The (100) surface of orthorhombic CrTaO4 (Cmmm) (13.0 Å slab) was studied in optB88-vdW, where its workfunction equals 5.34 eV. The (110) surface of CoNiAl2 (P4/mmm) (9.9 Å film) was studied in DFT-LDA, where its workfunction equals 5.02 eV.